DFT (r2SCAN) run on (1 3 1)-oriented triclinic GeSi15 surface in P-1, GeSi15-terminated, with GeSi15 beneath finished: E_vac − EF = 4.77 eV
r2SCAN with HSE06 band edges run on orthorhombic CdBe2Se3 in Fdd2, Al_Be center, Wyck. 8a, frac. coords. 0 0 0.5 finished: unpaired-spin count for q = +1 = 0.00, unpaired-spin count for q = 0 = 1, unpaired-spin count for q = -1 = 0.00